Compound, Space group, Method, vL (polycrystal) [km/s], Polycrystalline transverse sound velocity [km/s], Debye temperature (elastic) [K]
BaSr5S2Te2Se2, Pm, PBEsol, 4.111, 2.385, 248.8